Relaxed structures from a DFT study of interstitial N at the Si core of the Lomer edge dislocation in SiC (F-43m)

They can include metastable forms and reference structures, such as a clean host or a free molecule. Learned potentials proposed many of the starting structures, and made any amorphous part.

The defect in the dipole's cell (C280NSi280, net moment 1 μB), relaxed in r2SCAN:
561
Lattice="15.3561 -15.482 -1.5404 15.3562 15.482 1.5401 0 0 12.3218" pbc="T T T"
Si 15.284 -13.819 0
C 13.892 -12.651 0
C 16.91 -12.722 0
Si 15.733 -9.393 0
Si 18.803 -9.435 -0.001
Si 12.728 -9.315 0.001
Si 9.724 -9.202 0.001
C 14.267 -8.259 0.001
C 17.298 -8.298 0
C 20.409 -8.343 -0.001
C 8.186 -8.187 0.001
C 11.264 -8.201 0.001
Si 9.725 -5.15 0.002
Si 6.655 -5.144 0.002
Si 12.738 -5.071 0.001
Si 15.741 -4.996 -0.001
Si 18.825 -4.952 -0.001
Si 21.968 -4.887 -0.001
Si 25.12 -4.889 0
C 8.194 -4.155 0.004
C 11.202 -4.053 0.003
C 5.185 -4.04 0.004
C 14.179 -3.917 -0.002
C 17.225 -3.866 -0.001
C 20.346 -3.797 -0.001
C 26.745 -3.798 0
C 23.545 -3.7 0
Si 7.057 -0.978 -0.002
Si 9.354 -0.991 0.012
Si 12.305 -0.755 -0.017
Si 4.161 -0.67 -0.002
Si 1.11 -0.584 -0.001
Si 15.29 -0.604 0
Si 18.375 -0.523 0
Si 28.723 -0.519 0
Si 21.559 -0.368 0
Si 25.534 -0.367 0
C 8.699 1.464 1.429
C 15.05 -14.909 1.54
Si 14.058 -11.562 1.54
Si 17.092 -11.629 1.539
C 15.643 -10.483 1.541
C 18.721 -10.546 1.543
C 12.666 -10.369 1.541
Si 8.187 -7.174 1.541
Si 11.268 -7.18 1.541
Si 14.283 -7.193 1.541
Si 17.32 -7.192 1.541
Si 20.425 -7.201 1.542
Si 23.539 -7.218 1.539
C 6.644 -6.163 1.54
C 9.733 -6.166 1.541
C 12.776 -6.114 1.542
C 15.787 -6.083 1.541
C 18.864 -6.074 1.541
C 21.987 -6.043 1.54
Si 8.2 -3.138 1.536
Si 5.267 -2.984 1.538
Si 11.134 -3.009 1.541
Si 14.073 -2.843 1.541
Si 17.116 -2.768 1.541
Si 20.268 -2.673 1.54
Si 26.828 -2.672 1.54
Si 23.547 -2.544 1.54
C 6.794 -2.001 1.536
C 9.626 -2.009 1.533
C 12.488 -1.783 1.541
C 3.925 -1.75 1.539
C 15.493 -1.685 1.542
C 18.577 -1.619 1.541
C 28.521 -1.616 1.54
C 21.781 -1.485 1.54
C 25.314 -1.485 1.54
Si 10.438 1.266 1.542
Si 6.063 1.493 1.537
Si 2.98 1.608 1.54
Si 13.419 1.574 1.547
Si 16.455 1.655 1.543
Si 19.455 1.756 1.541
Si 27.636 1.758 1.54
Si 22.258 2.085 1.541
Si 24.83 2.085 1.54
C 7.728 2.516 1.529
C 11.732 2.593 1.526
C 4.631 2.673 1.539
C 14.822 2.746 1.541
C 17.84 2.829 1.54
C 20.709 3.051 1.54
C 26.378 3.051 1.54
C 23.544 3.323 1.54
Si 9.74 5.925 1.541
Si 6.586 5.962 1.539
Si 12.903 6.029 1.54
Si 15.989 6.085 1.541
Si 18.998 6.168 1.541
Si 22.003 6.28 1.541
C 8.175 7.099 1.54
C 11.293 7.112 1.54
C 14.417 7.17 1.54
C 17.458 7.221 1.541
C 20.464 7.282 1.541
Si 19.002 10.423 1.542
Si 12.908 10.526 1.54
Si 15.999 10.493 1.54
C 14.512 11.617 1.54
C 17.565 11.579 1.54
Si 15.3 -13.821 3.08
C 13.905 -12.651 3.081
C 16.95 -12.723 3.08
Si 15.736 -9.393 3.082
Si 18.81 -9.436 3.083
Si 12.73 -9.315 3.081
Si 9.725 -9.202 3.081
C 14.269 -8.26 3.082
C 17.302 -8.299 3.083
C 20.414 -8.343 3.086
C 8.187 -8.187 3.081
C 11.265 -8.201 3.082
Si 6.656 -5.141 3.077
Si 9.726 -5.148 3.079
Si 12.738 -5.069 3.081
Si 15.74 -4.995 3.083
Si 18.825 -4.952 3.082
Si 21.969 -4.887 3.081
Si 25.121 -4.89 3.08
C 8.195 -4.151 3.074
C 11.202 -4.05 3.08
C 5.186 -4.038 3.075
C 14.178 -3.916 3.085
C 17.225 -3.866 3.082
C 20.347 -3.797 3.081
C 26.746 -3.799 3.08
C 23.546 -3.701 3.08
Si 7.062 -0.983 3.079
Si 9.363 -1.008 3.085
Si 4.165 -0.668 3.08
Si 12.284 -0.729 3.112
Si 1.111 -0.583 3.081
Si 15.292 -0.597 3.085
Si 18.377 -0.522 3.082
Si 28.723 -0.519 3.081
Si 21.56 -0.368 3.081
Si 25.535 -0.367 3.081
C 10.657 0.278 3.112
C 5.861 0.392 3.073
C 2.772 0.515 3.08
C 13.644 0.486 3.085
C 16.699 0.566 3.082
C 19.778 0.669 3.081
C 27.317 0.67 3.081
C 22.729 1.068 3.081
C 24.363 1.068 3.081
Si 8.075 3.623 3.08
Si 11.481 3.718 3.068
Si 4.846 3.771 3.081
Si 14.626 3.841 3.079
Si 17.669 3.917 3.081
Si 20.614 4.102 3.081
Si 26.471 4.102 3.081
Si 23.543 4.289 3.081
C 9.76 4.74 3.059
C 6.528 4.82 3.09
C 12.973 4.902 3.074
C 16.076 4.992 3.081
C 19.06 5.112 3.081
C 22.015 5.274 3.081
C 25.07 5.274 3.081
Si 11.293 8.265 3.079
Si 14.406 8.284 3.08
Si 17.448 8.291 3.081
Si 20.463 8.305 3.081
C 9.74 9.435 3.08
C 12.861 9.397 3.08
C 15.943 9.398 3.08
C 18.957 9.373 3.08
Si 14.63 12.72 3.08
Si 17.689 12.665 3.08
C 16.258 13.81 3.08
C 15.057 -14.907 4.621
Si 14.066 -11.562 4.621
Si 17.112 -11.63 4.62
C 18.748 -10.557 4.62
C 15.655 -10.487 4.621
C 12.671 -10.37 4.621
Si 8.187 -7.172 4.62
Si 11.268 -7.179 4.621
Si 14.284 -7.193 4.622
Si 17.322 -7.192 4.623
Si 20.429 -7.203 4.623
Si 23.543 -7.22 4.619
C 6.644 -6.16 4.618
C 9.733 -6.164 4.62
C 12.776 -6.114 4.622
C 15.789 -6.084 4.624
C 18.866 -6.075 4.623
C 21.989 -6.044 4.621
Si 8.192 -3.15 4.617
Si 5.256 -2.997 4.617
Si 11.135 -3.016 4.627
Si 14.068 -2.841 4.632
Si 17.112 -2.765 4.623
Si 20.267 -2.672 4.621
Si 26.828 -2.673 4.621
Si 23.548 -2.544 4.621
C 6.774 -2.023 4.612
C 9.621 -2.042 4.624
C 3.922 -1.752 4.62
C 12.489 -1.792 4.642
C 15.489 -1.683 4.625
C 18.575 -1.618 4.622
C 28.521 -1.616 4.621
C 21.78 -1.485 4.621
C 25.314 -1.485 4.621
Si 6.21 1.446 4.609
Si 10.204 1.403 4.596
Si 3.028 1.599 4.618
Si 13.36 1.579 4.618
Si 16.437 1.655 4.621
Si 19.449 1.756 4.621
Si 27.642 1.757 4.621
Si 22.257 2.085 4.621
Si 24.832 2.085 4.621
C 8.149 2.412 4.589
C 11.624 2.641 4.617
C 4.751 2.661 4.619
C 14.781 2.75 4.621
C 17.827 2.829 4.621
C 20.705 3.05 4.621
C 26.383 3.05 4.621
C 23.544 3.323 4.621
Si 9.746 5.919 4.612
Si 6.592 5.957 4.627
Si 12.903 6.025 4.616
Si 15.989 6.084 4.621
Si 18.998 6.168 4.621
Si 22.004 6.28 4.621
C 8.181 7.096 4.617
C 11.294 7.109 4.615
C 14.417 7.168 4.619
C 17.458 7.221 4.621
C 20.464 7.283 4.621
Si 19.003 10.424 4.618
Si 12.908 10.526 4.62
Si 15.999 10.493 4.621
C 14.512 11.617 4.621
C 17.565 11.579 4.62
Si 8.18 3.566 6.147
Si 15.305 -13.82 6.161
C 13.909 -12.651 6.161
C 16.958 -12.723 6.16
Si 15.741 -9.395 6.161
Si 18.82 -9.442 6.16
Si 12.732 -9.315 6.161
Si 9.725 -9.202 6.161
C 20.428 -8.355 6.16
C 14.272 -8.262 6.161
C 17.309 -8.304 6.161
C 8.186 -8.186 6.161
C 11.266 -8.2 6.161
Si 9.723 -5.151 6.162
Si 6.651 -5.146 6.16
Si 12.737 -5.072 6.164
Si 15.739 -4.995 6.165
Si 18.824 -4.95 6.161
Si 21.97 -4.887 6.161
Si 25.121 -4.89 6.16
C 8.188 -4.16 6.159
C 11.202 -4.058 6.166
C 5.179 -4.045 6.158
C 14.177 -3.918 6.169
C 17.222 -3.864 6.163
C 20.346 -3.796 6.161
C 26.745 -3.799 6.161
C 23.546 -3.701 6.161
Si 7.039 -1.024 6.156
Si 9.343 -1.037 6.159
Si 4.17 -0.672 6.159
Si 12.216 -0.69 6.164
Si 1.116 -0.584 6.16
Si 15.267 -0.592 6.161
Si 18.367 -0.521 6.161
Si 28.726 -0.518 6.161
Si 21.557 -0.368 6.161
Si 25.535 -0.367 6.161
C 5.888 0.386 6.157
C 10.495 0.37 6.166
C 2.787 0.517 6.16
C 13.593 0.505 6.163
C 16.677 0.571 6.162
C 19.769 0.671 6.162
C 27.321 0.671 6.161
C 22.727 1.068 6.161
C 24.362 1.068 6.161
Si 11.473 3.749 6.158
Si 4.893 3.763 6.159
Si 14.617 3.845 6.161
Si 17.665 3.918 6.161
Si 20.612 4.103 6.161
Si 26.474 4.102 6.161
Si 23.543 4.289 6.161
C 6.586 4.78 6.158
C 9.778 4.765 6.156
C 12.975 4.91 6.161
C 16.072 4.991 6.161
C 19.058 5.112 6.162
C 22.015 5.274 6.161
C 25.071 5.274 6.162
Si 11.293 8.263 6.159
Si 14.405 8.282 6.16
Si 17.448 8.291 6.16
Si 20.463 8.307 6.159
C 9.742 9.434 6.16
C 12.861 9.396 6.16
C 15.942 9.397 6.161
C 18.957 9.374 6.159
Si 14.629 12.72 6.161
Si 17.687 12.664 6.161
C 16.257 13.81 6.161
C 15.057 -14.907 7.701
Si 14.065 -11.562 7.701
Si 17.112 -11.63 7.701
C 18.748 -10.558 7.7
C 15.655 -10.487 7.701
C 12.671 -10.37 7.701
Si 8.186 -7.173 7.702
Si 11.267 -7.18 7.702
Si 14.285 -7.195 7.701
Si 17.323 -7.193 7.7
Si 20.428 -7.202 7.696
Si 23.542 -7.219 7.701
C 6.643 -6.161 7.703
C 9.731 -6.165 7.703
C 12.777 -6.118 7.703
C 15.79 -6.086 7.701
C 18.865 -6.075 7.698
C 21.989 -6.043 7.7
Si 8.187 -3.16 7.702
Si 5.252 -3.004 7.7
Si 11.126 -3.015 7.703
Si 14.052 -2.83 7.703
Si 17.106 -2.764 7.701
Si 20.264 -2.672 7.701
Si 26.828 -2.673 7.701
Si 23.547 -2.544 7.701
C 6.772 -2.032 7.7
C 9.609 -2.039 7.705
C 3.924 -1.753 7.7
C 12.455 -1.765 7.706
C 15.475 -1.677 7.702
C 18.568 -1.616 7.701
C 28.522 -1.616 7.701
C 21.777 -1.484 7.701
C 25.314 -1.485 7.701
Si 6.221 1.437 7.698
Si 10.142 1.433 7.705
Si 3.036 1.599 7.7
Si 13.339 1.589 7.701
Si 16.428 1.658 7.701
Si 19.445 1.757 7.701
Si 27.644 1.758 7.701
Si 22.256 2.085 7.701
Si 24.832 2.085 7.701
C 8.182 2.403 7.698
C 11.601 2.645 7.705
C 4.767 2.658 7.7
C 14.771 2.751 7.702
C 17.821 2.829 7.702
C 20.703 3.05 7.701
C 26.383 3.05 7.701
C 23.543 3.323 7.701
Si 6.616 5.938 7.699
Si 9.751 5.93 7.699
Si 12.904 6.027 7.703
Si 15.988 6.084 7.702
Si 18.998 6.169 7.701
Si 22.003 6.281 7.701
C 8.187 7.098 7.7
C 11.298 7.114 7.701
C 14.417 7.169 7.703
C 17.457 7.221 7.701
C 20.464 7.284 7.701
Si 18.999 10.42 7.7
Si 12.907 10.524 7.701
Si 15.997 10.491 7.701
C 14.511 11.616 7.701
C 17.563 11.577 7.7
Si 15.3 -13.821 9.241
C 13.905 -12.651 9.241
C 16.95 -12.722 9.241
Si 15.736 -9.394 9.241
Si 18.81 -9.436 9.237
Si 12.73 -9.315 9.242
Si 9.724 -9.202 9.242
C 14.269 -8.261 9.241
C 17.302 -8.3 9.239
C 20.414 -8.343 9.233
C 8.186 -8.187 9.242
C 11.264 -8.201 9.242
Si 9.723 -5.151 9.244
Si 6.653 -5.144 9.246
Si 12.736 -5.073 9.241
Si 15.739 -4.996 9.239
Si 18.824 -4.952 9.239
Si 21.968 -4.887 9.24
Si 25.12 -4.889 9.241
C 11.201 -4.057 9.242
C 5.18 -4.044 9.244
C 14.175 -3.917 9.238
C 17.222 -3.865 9.24
C 20.345 -3.796 9.24
C 26.745 -3.799 9.241
C 23.545 -3.7 9.241
Si 7.035 -1.025 9.244
Si 9.338 -1.037 9.247
Si 4.168 -0.673 9.24
Si 12.217 -0.689 9.242
Si 1.116 -0.584 9.241
Si 15.267 -0.592 9.241
Si 18.366 -0.521 9.241
Si 28.726 -0.518 9.241
Si 21.557 -0.368 9.241
Si 25.535 -0.367 9.241
C 5.886 0.385 9.24
C 2.786 0.516 9.24
C 13.591 0.506 9.242
C 16.676 0.571 9.242
C 19.768 0.671 9.242
C 27.321 0.671 9.241
C 22.726 1.068 9.241
C 24.362 1.067 9.241
Si 8.182 3.569 9.242
Si 11.466 3.745 9.246
Si 4.892 3.763 9.24
Si 14.615 3.844 9.243
Si 17.664 3.918 9.242
Si 20.612 4.103 9.242
Si 26.474 4.103 9.241
Si 23.543 4.289 9.242
C 6.587 4.779 9.242
C 9.777 4.765 9.245
C 12.97 4.905 9.249
C 16.071 4.99 9.243
C 19.057 5.112 9.242
C 22.014 5.274 9.241
C 25.071 5.274 9.242
Si 11.293 8.264 9.243
Si 14.405 8.283 9.242
Si 17.447 8.291 9.241
Si 20.462 8.307 9.242
C 9.742 9.434 9.242
C 12.86 9.396 9.242
C 15.941 9.397 9.242
C 18.955 9.372 9.241
Si 14.63 12.719 9.241
Si 17.686 12.663 9.241
C 16.259 13.811 9.241
C 8.192 -4.153 9.251
C 10.488 0.372 9.267
C 15.049 -14.909 10.781
Si 14.057 -11.562 10.782
Si 17.092 -11.629 10.782
C 15.643 -10.483 10.781
C 18.721 -10.546 10.777
C 12.666 -10.369 10.782
Si 8.186 -7.174 10.783
Si 11.267 -7.18 10.783
Si 14.283 -7.194 10.782
Si 17.32 -7.192 10.78
Si 20.425 -7.201 10.778
Si 23.538 -7.218 10.781
C 6.643 -6.162 10.784
C 9.732 -6.166 10.784
C 12.775 -6.115 10.783
C 15.787 -6.084 10.78
C 18.863 -6.074 10.779
C 21.986 -6.042 10.78
Si 8.195 -3.142 10.793
Si 5.256 -2.998 10.784
Si 11.132 -3.019 10.782
Si 14.069 -2.843 10.775
Si 17.112 -2.767 10.78
Si 20.266 -2.672 10.781
Si 26.828 -2.672 10.781
Si 23.547 -2.544 10.781
C 6.774 -2.02 10.791
C 9.63 -2.021 10.797
C 3.922 -1.753 10.781
C 12.479 -1.785 10.769
C 15.485 -1.683 10.779
C 18.573 -1.618 10.781
C 28.521 -1.616 10.781
C 21.779 -1.485 10.781
C 25.314 -1.485 10.781
Si 6.199 1.44 10.787
Si 10.165 1.427 10.8
Si 3.025 1.598 10.782
Si 13.355 1.579 10.784
Si 16.433 1.655 10.783
Si 19.447 1.756 10.782
Si 27.641 1.757 10.782
Si 22.256 2.085 10.782
Si 24.831 2.085 10.782
C 8.162 2.411 10.807
C 11.608 2.623 10.803
C 4.752 2.663 10.781
C 14.775 2.75 10.784
C 17.824 2.829 10.782
C 20.704 3.05 10.782
C 26.382 3.05 10.782
C 23.543 3.323 10.782
Si 9.744 5.922 10.789
Si 6.592 5.96 10.771
Si 12.903 6.028 10.787
Si 15.988 6.085 10.782
Si 18.998 6.168 10.782
Si 22.003 6.281 10.782
C 8.18 7.098 10.782
C 11.293 7.11 10.787
C 14.416 7.17 10.783
C 17.457 7.221 10.782
C 20.463 7.283 10.782
Si 18.999 10.42 10.783
Si 12.907 10.526 10.782
Si 15.998 10.492 10.781
C 14.511 11.617 10.781
C 17.564 11.578 10.781
N 10.669 0.249 12.286
C 5.857 0.393 12.324
C 2.771 0.515 12.321
C 13.616 0.492 12.321
C 16.689 0.568 12.322
C 19.775 0.67 12.322
C 27.317 0.67 12.322
C 22.728 1.068 12.322
C 24.362 1.068 12.322
Si 8.074 3.633 12.316
Si 11.481 3.729 12.337
Si 4.846 3.771 12.319
Si 14.624 3.842 12.326
Si 17.668 3.918 12.323
Si 20.613 4.103 12.322
Si 26.471 4.103 12.322
Si 23.542 4.289 12.322
C 9.758 4.744 12.341
C 6.528 4.824 12.304
C 12.973 4.907 12.325
C 16.075 4.992 12.322
C 19.059 5.112 12.322
C 22.014 5.274 12.322
C 25.069 5.274 12.322
Si 11.292 8.265 12.324
Si 14.406 8.284 12.323
Si 17.448 8.291 12.323
Si 20.462 8.306 12.323
C 9.74 9.435 12.322
C 12.861 9.397 12.322
C 15.942 9.398 12.322
C 18.957 9.373 12.324
Si 14.629 12.72 12.321
Si 17.686 12.663 12.321
C 16.257 13.81 12.321
